Simulation summary

TASK gives tetragonal MgTl2SiSe4(100) surface (No. 121) (11.9 Å film) a conduction band minimum below the vacuum level of 4.35 eV.
r2SCAN gives trigonal ZrNb2MoN4(11-20) surface (No. 156) (6.0 Å film) a calculated VBM–CBM gap of 0.00 eV.